DFT results

formula  case  functional  remark  mean H-Si ICOHP for added H bonded to 1 Si [eV]  mean ICOBI per H–Si bond, added H with 1 Si neighbours
HCl-covered Si(100), 3.4 molecules/nm² adsorbed on the clean p(2×2) buckled-dimer reconstruction  surface unit cell of 1.18 nm²  r²SCAN+rVV10  from a provisional projection  -6.14  0.94